| compound | system | functional | remark | distance from Cl to the nearest surface Rh atom [angstrom] | maximum Cl–Rh bond distance to the substrate [angstrom] | z coordinate relative to the highest non-hydrogen atom of the slab without adsorbate [angstrom] |
|---|---|---|---|---|---|---|
| pristine rhodium (111) substrate | Cl atom (bonded to 3 Rh of the surface) of the adsorbed product of the step SiCl4 → SiCl3* + Cl*, coverage 1.01 per nm² | r2SCAN+rVV10 | the product may have lower forms | 2.43 | 2.44 | 1.9 |